DFT results

Compound & Space group & Theory & Excess of the least direct gap over the band gap by DD-r2SCANH [eV] \\
\hline
K2MgSiS4 & I-42m & DD-r2SCANH & 0.00 \\
rock salt cesium hydride & Fm-3m, no. 225 & DD-r2SCANH with spin-orbit coupling & 0.00 \\
cubic perovskite lithium barium fluoride & - & DD-r2SCANH with spin-orbit coupling & 0.00 \\
K2S3 (potassium trisulfide) & Cmc2_1, no. 36 & DD-r2SCANH & 0.06 \\